Calculated properties

wurtzite GaN (space group P63mc), Ge on Ga's site next to interstitial F, charge 0, Cs symmetry; RPBE at r²SCAN's lattice (remark: further local modes may be missing); F–Ge bond length at the defect: 1.968 angstrom